Within r2SCAN+rVV10, Rb2Cd2Si2O7 in C2/c, #15 is found to have a net moment of 0.00 μB per atom.
Within r2SCAN meta-GGA, CaMnO2Cl in C2/m, #12 is found to have a net moment of 0.00 μB per atom.